- Sr2PbSnO6 (space group Fm-3m, #225), constrained to the Sr2TiSnO6 lattice: DFT (PBEsol) (remark: doubtful) hole mass (harmonic mean over directions) 0.514 m_e
- CaHfS3 (space group P3m1, #156), constrained to the SrHfS3 lattice: WC calculated band gap 1.1 eV